Simulation summary

[r2SCAN+rVV10] chalcopyrite ZnSnAs2: mean Bader charge (Zn) = 0.58 e, mean Bader charge (Sn) = 0.82 e, mean Bader charge (As) = -0.70 e
[r2SCAN+U] trigonal Na2Li2NiF6 (P-31m, no. 162): mean Bader charge (Na) = 0.90 e, mean Bader charge (Li) = 0.91 e, mean Bader charge (Ni) = 1.48 e, mean Bader charge (F) = -0.85 e
[r²SCAN] orthorhombic La2Mg4IrPd (Amm2, no. 38): mean Bader charge (La) = 1.19 e, mean Bader charge (Mg) = 1.02 e, mean Bader charge (Ir) = -3.55 e, mean Bader charge (Pd) = -2.89 e
[r²SCAN] tetragonal Cr4CoIr3 (I4/mmm, no. 139): mean Bader charge (Cr) = 0.85 e, mean Bader charge (Co) = -0.21 e, mean Bader charge (Ir) = -1.07 e